Within DD-PBE0 on HSE06 geometries, Ge on Zr's site next to interstitial F in monoclinic ZrO2 (space group P21/c) (charge 0, spin 1/2, about C1 symmetry, nucleus: O with 1 O at 2.07 Å and 3 Zr at 2.10 to 2.16 Å, 2.07 Å from the atom with the most spin) (remark: a lower, rearranged state exists) is found to have a ¹⁷O Fermi contact term of -49.2 MHz, an A_dip(¹⁷O) (A∥ = A_iso + 2A_dip) of -60.8 MHz, a ¹⁷O quadrupolar coupling constant CQ of -4.06 MHz and an atomic spin population (Voronoi partitioning) of 0.363 electrons. A Nb–Y defect pair (NbHf–YHf) in monoclinic hafnia (space group P2₁/c) (charge -1, spin 1/2, about C1 symmetry, nucleus: O with 1 Hf at 2.01 Å, 1 Nb at 2.02 Å and 1 Y at 2.27 Å, 2.02 Å from the atom with the most spin) was studied in HSE06 hybrid DFT, where its ¹⁷O Fermi contact term equals 3.24 MHz, its A_dip(¹⁷O) (A∥ = A_iso + 2A_dip) equals -4.97 MHz, its ¹⁷O quadrupolar coupling constant CQ equals -1.95 MHz, its electric field gradient asymmetry parameter equals 0.84, its atomic spin population (Voronoi partitioning) equals 0.040 electrons and its local p-channel spin population (PAW-sphere projection) equals 0.010 electrons. Within HSE06 hybrid DFT, Sb at the Hf position (SbHf) in hafnon (hafnium silicate) (charge -2, spin 1/2, about D2d symmetry, nucleus: O with 1 Si at 1.61 Å and 1 Hf at 2.03 Å, 2.64 Å from the atom with the most spin, mean of 4 alike) (remark: this charge is never the stable one) is found to have a ¹⁷O Fermi contact term of -93.0 MHz, an A_dip(¹⁷O) (A∥ = A_iso + 2A_dip) of -8.73 MHz, a ¹⁷O quadrupolar coupling constant CQ of -4.00 MHz, an electric field gradient asymmetry parameter of 0.14, an atomic spin population (Voronoi partitioning) of 0.081 electrons and a s contribution to the site's PAW-sphere spin magnetisation of 0.010 electrons. Within DD-PBE0 on HSE06 geometries, a Mg–N defect pair (MgAl–NO) in α-aluminum oxide (charge 0, spin 1, about C1 symmetry, nucleus: O with 3 Al at 1.83 to 1.94 Å and 1 Mg at 2.07 Å, 2.7 Å from the atom with the most spin) is found to have a ¹⁷O Fermi contact term of -6.38 MHz, an A_dip(¹⁷O) (A∥ = A_iso + 2A_dip) of -4.74 MHz and an atomic spin population (Voronoi partitioning) of 0.049 electrons. Zr at the Y position (ZrY) in C-type yttria (charge 0, spin 1/2, on the Y site with 6 O at a mean 2.28 Å, about C3 symmetry, nucleus: O with 1 Zr at 2.25 Å and 3 Y at 2.29 to 2.33 Å, 2.25 Å from the atom with the most spin, mean of 3 alike) was studied in DD-PBE0 on HSE06 geometries, where its ¹⁷O Fermi contact term equals -2.84 MHz, its A_dip(¹⁷O) (A∥ = A_iso + 2A_dip) equals -1.44 MHz, its ¹⁷O quadrupolar coupling constant CQ equals -1.07 MHz and its atomic spin population (Voronoi partitioning) equals 0.016 electrons. An Y–H defect pair (Y_Hf–Hᵢ) in HfZrO₄ (HZO) (space group Pc) (polar orthorhombic phase, Hf and Zr in alternate (001) planes, charge +1, spin 1/2, about C1 symmetry, nucleus: O with 2 Zr at 2.06 to 2.36 Å, 1 Hf at 2.16 Å and 1 O at 2.34 Å, 2.34 Å from the atom with the most spin) was studied in r2SCAN on HSE06 geometries (remark: in a test radical the isotropic part was over 25% off the all-electron value), where its ¹⁷O Fermi contact term equals -56.6 MHz and its A_dip(¹⁷O) (A∥ = A_iso + 2A_dip) equals -54.7 MHz. B on Si's site next to interstitial K in α-quartz SiO2 (space group P3221) (charge +1, spin 1/2, about C1 symmetry, nucleus: O with 2 Si at 1.60 to 1.62 Å, 2.48 Å from the atom with the most spin) was studied in HSE06 hybrid DFT, where its ¹⁷O Fermi contact term equals -13.9 MHz, its A_dip(¹⁷O) (A∥ = A_iso + 2A_dip) equals -11.0 MHz, its ¹⁷O quadrupolar coupling constant CQ equals -4.95 MHz, its electric field gradient asymmetry parameter equals 0.09, its atomic spin population (Voronoi partitioning) equals 0.058 electrons and its s contribution to the site's PAW-sphere spin magnetisation equals 0.002 electrons. N on O's site next to interstitial Ga in β-Ga2O3 (space group C2/m) (charge +1, spin 1/2, on the O site with 3 Ga at a mean 1.87 Å, about Cs symmetry, nucleus: O with 4 Ga at 1.89 to 2.18 Å, 3.06 Å from the atom with the most spin) was studied in r2SCAN on HSE06 geometries (remark: this charge is never the stable one; in a test radical the isotropic part was over 25% off the all-electron value), where its ¹⁷O Fermi contact term equals -69.3 MHz and its A_dip(¹⁷O) (A∥ = A_iso + 2A_dip) equals -8.57 MHz.